{"compound": "Cs₂PtICl₃", "space_group": "Amm2", "method": "r2SCAN with spin–orbit coupling", "r2SCAN+SOC band gap [eV]": 1.72}
{"compound": "Cs₂CuH₅", "space_group": "I4mm", "method": "r2SCAN with spin–orbit coupling", "energy separation of the spin-split valence bands [meV]": 1, "conduction-band spin splitting [meV]": 0.00}
{"compound": "V2MnFe", "space_group": "P4/mmm", "method": "r2SCAN", "ε′(633 nm)": 6.3, "dielectric loss factor ε″ at 633 nm wavelength": 18}
{"compound": "L10 NiCu", "method": "r2SCAN", "absolute value of eQV_zz/h at the copper nucleus [MHz]": 4.03, "highest ν_NQR(Cu) [MHz]": 2.02}
{"compound": "CuInF₆", "space_group": "C2/m", "method": "HSE06", "computed minimum direct band gap [eV]": 4.00}
{"compound": "ordered BiOI₀.₅Cl₀.₅", "space_group": "P4mm", "method": "r2SCAN+rVV10", "number of 5p electrons per iodine atom in filled states": 5.3, "centre of gravity of the occupied I 5p states with respect to the top of the valence band [eV]": -1.33, "number of 3p electrons per chlorine atom in filled states": 5.5, "centre of gravity of the occupied Cl 3p states with respect to the top of the valence band [eV]": -2.32}
{"compound": "Li2ScPuSe4", "space_group": "P2/m", "method": "r2SCAN", "effective mass of holes in the b direction [mₑ]": 0.26, "hole effective mass at 2 degrees from the crystallographic c direction [mₑ]": 0.78, "effective mass of holes at 2° to the bc-plane normal [mₑ]": 17}
{"compound": "Pb₃As₂Se₆", "space_group": "P-3", "method": "r2SCAN+rVV10", "formation energy from the elements [eV atom⁻¹]": -0.4}
{"compound": "Sc10Sn3Bi3", "space_group": "P-62m", "method": "r2SCAN", "plasma frequency ωp [eV]": 1.55, "Fermi velocity vF (rms) [×10⁵ m/s]": 1.93, "ρλ [×10⁻¹⁶ Ω m²]": 44.4, "minimum plasma frequency [eV]": 1.21, "largest principal plasma frequency [eV]": 2.06, "resistivity × MFP along the best axis [×10⁻¹⁶ Ω m²]": 26.1}
{"compound": "NdIr₂", "space_group": "Fd-3m", "method": "r2SCAN", "free-carrier plasma energy without interband screening [eV]": 2.49, "lowest plasmon excitation energy [eV]": 12.57, "−Re(ε)/Im(ε) at a wavelength of 633 nm": 0.35, "solar absorptance of an opaque sample [%]": 34, "fraction of daylight transmitted by a 10-nm-thick film [%]": 15, "average imaginary part of the interband relative permittivity (800–2500 nm)": 64}
{"compound": "Ca₆Pd₂AuN", "space_group": "P2₁/c", "method": "r2SCAN", "electric field gradient Vzz at N [×10²¹ V/m²]": 0.91, "electric field gradient asymmetry η at the nitrogen nucleus": 0.72, "absolute value of eQV_zz/h at the nitrogen nucleus [MHz]": 0.449, "highest ν_NQR(N) [MHz]": 0.417}
{"compound": "SrPd2GaAs", "space_group": "P4/nmm", "method": "r2SCAN", "electric field gradient Vzz at Sr [×10²¹ V/m²]": 1.14, "electric field gradient asymmetry η at the strontium nucleus": 0.00, "absolute value of eQV_zz/h at the strontium nucleus [MHz]": 8.39, "highest ν_NQR(Sr) [MHz]": 1.40, "electric field gradient Vzz at Ga [×10²¹ V/m²]": -1.25, "electric field gradient asymmetry η at the gallium nucleus": 0.00}